gaseous WF2Cl3, name: trichlorodifluorotungsten / ωB97M-V//ωB97X-D3(BJ) / W 5d contribution to the orbital from which the electron is removed in vertical ionisation 58 % / Cl 3p contribution to the orbital from which the electron is removed in vertical ionisation 37 % / √⟨r²⟩ of the orbital emptied upon vertical ionization 1.8 angstrom
Mo(C6H6)2 (g) + 6 CH3CH2OH (g) = Mo (s) + 6 CH3CHO (g) + 6 C2H4 (g) / RPBE//rev-vdW-DF2 (remark: this method missed its lab check, putting depositions too far uphill) / ΔE_rxn (electronic) 3.34 eV / thermodynamic driving force as ΔG of reaction at 200 °C, each gas at 1 bar -1.84 eV / thermodynamic driving force as ΔG of reaction at 300 °C, each gas at 1 bar -2.75 eV / thermodynamic driving force as ΔG of reaction at 400 °C, each gas at 1 bar -3.67 eV
H loss from CH3CH2CH3* to give CH3CH2CH2* and H* on the Si-terminated (210) facet of TiSi (axis convention b < c < a) / harmonic transition-state theory on optB88-vdW//rev-vdW-DF2 (remark: the same calculation in rev-vdW-DF2 missed its lab check on barriers) / log10 of the forward rate constant in s⁻¹ at 200 °C 1.2 / log10 of the forward rate constant in s⁻¹ at 300 °C 3.0 / log10 of the forward rate constant in s⁻¹ at 400 °C 4.3 / log10 k_b (s⁻¹ per site, unit coverages) at 300 °C 8.0 / log10 of the reaction probability per incident gas molecule at 300 °C -8.5
polar Pca2₁ phase of HfO2 with 6.25 cat.% Y and 6.25 cat.% Nb, (001) film, equibiaxial strain 0%, one SQS realization, cell contents Hf28Y2Nb2O64 / r2SCAN+rVV10 / cell volume normalised by the number of cation sites 33.32 Å³ / mean displacement of the anions along the polar axis from the cubic fluorite positions 0.285 angstrom / mean in-plane stress (tensile positive) 0.0 GPa
HfO2 (P21/c, monoclinic), shear along [001] on (110) with the remaining stresses relaxed, baddeleyite cell with a < b < c and β = 100° / r²SCAN (remark: past the peak, where the crystal may have given way) / strain normal to the shear plane at 14% shear strain 0.0 %
pristine Ir(111), surface Ir atom (bonded to 9 Ir, and to Cl and Al of the adsorbate; 0.1 Å above the adsorbate-free surface's top heavy atom) beside the adsorbed product of the step AlCl3 → AlCl2* + Cl*, adsorbate coverage of 0.98 per nm² / r2SCAN ΔSCF on r2SCAN+rVV10 geometries (remark: its lab check passed, but had no case like this; the product may have lower forms) / Ir 4f7/2 core-level binding energy relative to E_F (calibrated against one experimental peak) 60.51 eV / Ir 4f7/2 CLS relative to the substrate component -0.29 eV / initial-state contribution to the Ir 4f7/2 core-level shift relative to the substrate peak -0.32 eV / final-state contribution to the Ir 4f7/2 core-level shift relative to the substrate peak 0.03 eV
wurtzite GaN (P63mc), S on N's site next to interstitial N, charge 0, atom: N with 1 S at 1.64 Å and 3 Ga at 1.87 to 2.28 Å, 1.6 Å from the defect / r²SCAN / ground-state partial charge on nitrogen from Bader analysis -1.58 e / change in N Bader charge relative to the perfect crystal 0.03 e
amorphous TiO2 with 4.1×10¹⁴ OH/cm², dimethylbis(methylcyclopentadienyl)hafnium adsorbed, 1.46 nm² supercell, gas pressure 10 Pa / transition-state theory on optB88-vdW//r2SCAN+rVV10 (remark: not checked against measurements; one patch of a glass that a learned potential made) / log10(equilibrium coverage) of the molecularly adsorbed species at 250 °C, as a fraction of sites and with reactions neglected -1.4
transition state in the aqueous cleavage of the In-O bond of In(OH)2(H2O)-OIn(OH)2(H2O) (a cluster model of In2O3) by water, 3 further explicit waters, in pure water, hydrolysis; at this point: In-O breaks / ωB97M-V/SMD//B3LYP-D4 / WBI(In–O_leaving) 0.08 / IAO atomic charge at the In centre 1.60 e / partial charge on the leaving oxygen from intrinsic atomic orbital analysis -0.92 e
adsorbate-free α-Al2O3(0001), etch step *OH + *OH → *O + H2O(g) (H2O forming from OH and a neighbouring OH; once the site has reacted with 2 HCl), lateral cell area of 1.37 nm² / RPBE//r2SCAN+rVV10 (remark: not checked against measurements; the initial surface may have a lower form) / reaction energy including product desorption 1.61 eV / surface reaction energy before product desorption 1.09 eV
aqueous conversion of [Cu(CH3S)(H2O)2] (distorted T-shaped, singlet, ligand bound by 1 thiol S) to [Cu(CH3S)(H2O)] (linear, singlet, ligand bound by 1 thiol S), balanced by liquid water; ligand, in any protonation state: methanethiolate / PBE0-D3(BJ)/SMD//B3LYP-D4 with no outer waters (remark: not checked against measurements) / ΔG°(25 °C) -8.6 kJ/mol
Mo5SiB2 (I4/mcm, tetragonal), r2SCAN-optimized geometry / LAK + Boltzmann transport with a constant mean free path (remark: the same calculation in r2SCAN missed its lab check) / ordinary Hall coefficient R_0 at 295 K in a weak field parallel to a (negative for electron-like carriers) -0.063 ×10⁻¹⁰ m³/C / ordinary weak-field Hall coefficient at 295 K with the field along the c axis (negative for electron-like carriers) -0.899 ×10⁻¹⁰ m³/C / ordinary Hall coefficient R_0 in the weak-field limit at 295 K, averaged over directions (negative for electron-like carriers) -0.342 ×10⁻¹⁰ m³/C